Computed values

LAK on r²SCAN geometries predicts that MgZnO₂ (Pmc21) with 6.25% of the Mg sites occupied by Hf (1.3×10²¹ cm⁻³) (ordered alloy, periodic dopants in charge state q = 0, undoped lattice parameters from r2SCAN, w/o SOC) (remark: the same calculation in HSE06 missed its lab check) has an optical band gap widening of the undoped host with the same number of electrons in the rigid-band model of 1.577 eV, a rigid-band electron optical effective mass of the undoped host at equal carrier density of 0.596 m_e and an unscreened plasma energy of the undoped host in the rigid-band approximation at the same electron concentration of 2.47 eV.
HSE06 on r²SCAN geometries gives InSb (F-43m) with Mg replacing 6.25% of the In atoms (9.0×10²⁰ cm⁻³) (periodic impurity array (q = 0), undoped r2SCAN+rVV10 latt. params., w/o SOC) (remark: this method missed its lab check) an optical band gap widening of 0.713 eV, a hole conductivity effective mass of 0.408 m_e and an unscreened plasma frequency of 1.75 eV.
HSE06 on r²SCAN geometries predicts that CdTe (F-43m) with As on 3.12% of the Te sites (4.5×10²⁰ cm⁻³) (periodic array of neutral dopants, at the undoped r2SCAN+rVV10 lattice, no spin-orbit coupling) (remark: this method missed its lab check) has a shift of the absorption onset to higher energy on adding as many holes to the rigid bands of the undoped host of 0.262 eV, an optical effective mass m*_opt (undoped host, rigid bands, same hole concentration) of 0.593 m_e and an unscreened Drude plasma frequency of the pure host with equivalent rigid-band hole doping of 1.02 eV.
LAK on r²SCAN geometries gives In₂O₃ in the Ia-3 structure with 3.12% substitution of In by Re (9.5×10²⁰ cm⁻³) (neutral impurity under periodic boundary conditions, site surrounded by 6 O, site-symmetry group -3, cell held at the undoped r2SCAN lattice, without spin-orbit coupling) (remark: the same calculation in HSE06 missed its lab check) an optical band gap widening of the undoped host with the same number of electrons in the rigid-band model of 1.184 eV, a rigid-band electron optical effective mass of the undoped host at equal carrier density of 0.392 m_e and an unscreened plasma energy of the undoped host in the rigid-band approximation at the same electron concentration of 1.83 eV.
r2SCAN meta-GGA gives 1.56 at.% Cd-substituted Ge (Fd-3m, impurity density 6.8×10²⁰ cm⁻³) (periodically repeated neutral dopants, lattice constants fixed at the undoped r2SCAN values, no SOC, L-point conduction band edge) (remark: the same calculation in HSE06 missed its lab check; the band is ill-defined at some k-points; the Fermi level is uncertain) an optical band gap widening of 0.662 eV.
LAK on r²SCAN geometries predicts that ZnTe (F-43m) with Sb replacing 3.12% of the Te atoms (5.6×10²⁰ cm⁻³) (periodic impurity array (q = 0), undoped r2SCAN+rVV10 latt. params., w/o SOC) (remark: the same calculation in HSE06 missed its lab check) has an optical band gap widening of 0.160 eV, a hole conductivity effective mass of 0.536 m_e and an unscreened plasma frequency of 1.20 eV.
HSE06 on r²SCAN+rVV10 geometries gives As-substituted γ-InSe (R3m, 6.25% As on the Se site, 1.1×10²¹ cm⁻³) (bulk layered crystal, periodic neutral dopants, site beside 3 In (lower half of its layer, along z), undoped r2SCAN+rVV10 lattice, site symmetry 3m, no SOC) (remark: this method missed its lab check; another form is close in energy, and other methods may prefer it) an optical band gap widening of 0.554 eV.
r2SCAN meta-GGA predicts that Sb-doped MgZnO₂ (Pmc2₁) with 3.12% of the Mg sites replaced by Sb (6.6×10²⁰ cm⁻³) (ordered alloy, periodic dopants in charge state q = 0, undoped lattice parameters from r2SCAN, w/o SOC) (remark: the same calculation in HSE06 missed its lab check) has an optical band gap widening of the undoped host with the same number of electrons in the rigid-band model of 0.760 eV, a rigid-band electron optical effective mass of the undoped host at equal carrier density of 0.439 m_e and an unscreened plasma energy of the undoped host in the rigid-band approximation at the same electron concentration of 1.44 eV.